Simulation summary

Bi1 Hg1 Sb1 (#12), (110) face by r2SCAN+rVV10 => specific surface energy 0.37 J/m^2
C15 ZrMo2, (100) face by r²SCAN => specific surface energy 2.81 J/m^2
VMoO5 (P4/n) by PBEsol+DMFT at 600 K => magnetic-ion contribution to the states at the poorer edge of the DMFT gap (0 if there is no gap or a wide band sets it) 44 %
cubic caesium perchlorate (#216) by r²SCAN => shear elastic modulus 7 GPa, modulus of elasticity 18 GPa
Pb2 Sn1 Sr1 Te4 (#123) by r²SCAN => volume 35.1 Å³/atom
Cd2 O1 Te1 (#122) by r2SCAN+rVV10 => density 6.53 g/cm3, signed distance to the hull of all other phases (positive above) 131 meV per atom, cohesive energy (E_coh) 2.79 eV/atom
chalcopyrite magnesium germanium diphosphide by AFQMC on cohesion (against r2SCAN) => cohesive energy correction ΔE_coh from AFQMC 0.07 eV/atom
Co3 Ge2 Zn2 (#166), (01-18) face by r²SCAN => specific surface energy 1.34 J/m^2
Er3ZrN4 (Cmmm), (201) surface by r²SCAN => specific surface energy 1.32 J/m^2
As2 Ca1 Mg1 Sr1 (#36), (130) face by r2SCAN+rVV10 => ionization energy 3.28 eV
CsCoO2 (Cmce) by r²SCAN => density 4.90 g/cm3, signed distance to the hull of all other phases (positive above) 5 meV per atom, cohesive energy (E_coh) 4.20 eV/atom
Ba2 Ca1 P2 (#72) by r2SCAN+rVV10 => total magnetic moment per atom 0.00 μB/atom
B4 S7 Sr1 (#31), (010) face by r²SCAN => ionization energy 5.20 eV
N1 Pd1 V2 (#194), (10-11) face by r²SCAN => specific surface energy 2.18 J/m^2
Ag2CdSiS4 (Pc) by r2SCAN+rVV10 => formation energy per atom -0.56 eV/atom
F3 In1 Sn1 (#8), (31-1) face by r2SCAN+rVV10 (remark: perhaps lowered by a distortion) => specific surface energy 0.32 J/m^2